Computed values

Crystal; Space group; Theory; Result; lab value
triclinic C10H14Cl6N4Sn; P-1; r2SCAN+rVV10 shifted to the HSE06 gap; "refractive index at long wavelengths 1.79; electronic permittivity 3.20; refractive index at 589 nm 1.84; birefringence at long wavelengths 0.296; birefringence at 589 nm 0.339; Abbe number 23"; -
cubic Fr2TlLuF6 (francium thallium lutetium fluoride); Fm-3m; r2SCAN shifted to the HSE06 gap; "refractive index at long wavelengths 1.63; electronic permittivity 2.64; refractive index at 589 nm 1.64; Abbe number 49; onset of direct absorption at 1 per μm 6.32 eV; calculated onset above band gap 0.36 eV"; -
triclinic Na8Mn4O11 (sodium manganese oxide); P1; r2SCAN+U shifted to the HSE06 gap; "refractive index at long wavelengths 2.02; electronic permittivity 4.07; refractive index at 589 nm 2.12; birefringence at long wavelengths 0.177; birefringence at 589 nm 0.217; Abbe number 13"; -
monoclinic NiCO4; P2_1; r2SCAN+U shifted to the HSE06 gap; "refractive index at long wavelengths 1.73; electronic permittivity 3.00; refractive index at 589 nm 1.76; birefringence at long wavelengths 0.169; birefringence at 589 nm 0.188; Abbe number 30"; -
triclinic Mn2FeSnO6 (manganese iron tin oxide); P1; r2SCAN+U shifted to the HSE06 gap; "refractive index at long wavelengths 2.36; electronic permittivity 5.58; refractive index at 589 nm 2.55; birefringence at long wavelengths 0.323; birefringence at 589 nm 0.273; onset of direct absorption at 1 per μm 1.89 eV"; -
trigonal CsRuInH6 (cesium ruthenium indium hydride); P312; r2SCAN shifted to the HSE06 gap; "refractive index at long wavelengths 2.05; electronic permittivity 4.19; refractive index at 589 nm 2.13; birefringence at long wavelengths 0.193; birefringence at 589 nm 0.242; Abbe number 17"; -
orthorhombic BaCd(SeO3)2; Pnma; r2SCAN shifted to the HSE06 gap; "refractive index at long wavelengths 1.86; electronic permittivity 3.45; refractive index at 589 nm 1.89; birefringence at long wavelengths 0.044; birefringence at 589 nm 0.048; Abbe number 35"; -
orthorhombic antimony(III) selenide; -; r2SCAN+rVV10 shifted to the HSE06 gap; "refractive index at long wavelengths 3.21; electronic permittivity 10.3; refractive index at 589 nm 3.80; birefringence at long wavelengths 0.089; birefringence at 589 nm 0.214; onset of direct absorption at 1 per μm 1.29 eV"; refractive index 5.132 (at 633 nm, crystalline state, ellipsometry), electronic permittivity 15.1 (Sb2S3 type, single crystal, along c, 300 K, infrared reflectivity)